Cl solutes at the asymmetric Σ75 52.2° (3 4̄ 0)/(2 1̄1 10) interface in fcc Rh, lowest-energy decoration found, 3.69 solute atoms per nm²
functional: DFT-PBEsol
remark: not checked against measurements; the solute changed the boundary's structure
Ē_seg per solute atom from the most stable bulk Rh site, negative if bound: -2.49 eV